Computed values

Crystal & Space group & System & Functional & Electronic DOS in a window of about ±0.2 eV centered on the Fermi energy [states/eV per atom] \\
\hline
monoclinic W$_5$Ru$_3$ & #6 & on the lattice of W5Mo3 & GGA-PBEsol & 0.884 \\
AuCu3 & P63/mmc & - & r²SCAN & 0.314 \\